LiTaO<sub>2</sub> in P6<sub>3</sub>/mmc, no. 194 | MACE-MPA-0 (machine-learned potential) | E<sub>form</sub>: -2.42 eV/atom
Sb2S2Te, sheet, two layers, parallel, S over S | r2SCAN+rVV10 | IP: 5.97 eV
WV<sub>4</sub>Al in F-43m, no. 216 | r²SCAN | ρ: 8.201 g/cm^3 | mean nearest-neighbour (NN) spacing: 2.583 Å | lattice constant a: 6.951 Å | average distance between V and its 6 nearest neighbours: 2.457 Å
Sr3Ca3Sn2O in P-3m1, 2 + 2 superlattice | MACE-MPA-0 (machine-learned potential) | isotropic shear modulus μ (Hill approximation): 21.45 GPa | modulus of elasticity (Hill average): 52.65 GPa | C<sub>11</sub>: 74.62 GPa | C<sub>12</sub>: 22.26 GPa | C<sub>13</sub>: 10.76 GPa | C<sub>33</sub>: 57.60 GPa
YbPdPtPb in P4/mmm, 1 + 1 superlattice | MACE-MPA-0 (machine-learned potential) | isotropic shear modulus μ (Hill approximation): 26.97 GPa | modulus of elasticity (Hill average): 71.67 GPa | C<sub>11</sub>: 102.7 GPa | C<sub>12</sub>: 39.90 GPa | C<sub>13</sub>: 61.23 GPa | C<sub>33</sub>: 100.7 GPa
Sr4RhAu in Pmmn, 2 + 2 superlattice | WC | DOS within ~0.4 eV of E<sub>F</sub>: 0.413 states/eV per atom
Ti<sub>3</sub>S in Cmcm, no. 63 | HSE06 | E<sub>form</sub>: -0.93 eV/atom
TaNiPt in Amm2, no. 38, periodic 1/1 multilayer | SevenNet-l3i5 (machine-learned potential) | Debye temperature from elastic wave velocities: 218.3 K
Rh<sub>2</sub>CoAl<sub>3</sub> in Cmmm, no. 65 | TASK | DOS within ~0.4 eV of E<sub>F</sub>: 0.346 states/eV per atom
LiCoIrSi in F-43m, no. 216, periodic 1/1 multilayer | HSE06 | DOS within ~0.4 eV of E<sub>F</sub>: 0.213 states/eV per atom | isotropic shear modulus μ (Hill approximation): 135.9 GPa | modulus of elasticity (Hill average): 339.0 GPa | Γ-point frequency of the computational cell's topmost phonon branch: 549.2 cm^-1 | Voigt-Reuss-Hill Poisson ratio ν<sub>VRH</sub>: 0.247 | polycrystalline longitudinal sound velocity: 6.105 km/s
Fe<sub>3</sub>Co<sub>3</sub>Ni<sub>2</sub> in P2/m, no. 10, periodic 1/1 multilayer | PET-OMat-S (machine-learned potential) | E<sub>form</sub>: 0.00 eV/atom
GaBiAl<sub>2</sub>O<sub>6</sub> in R3, no. 146, periodic 1/1 multilayer | MACE-MPA-0 (machine-learned potential) | isotropic shear modulus μ (Hill approximation): 79.60 GPa | modulus of elasticity (Hill average): 205.2 GPa | Γ-point frequency of the computational cell's topmost phonon branch: 705.9 cm^-1 | Voigt-Reuss-Hill Poisson ratio ν<sub>VRH</sub>: 0.289 | polycrystalline longitudinal sound velocity: 6.307 km/s | transverse acoustic velocity v<sub>T</sub> in polycrystalline form: 3.434 km/s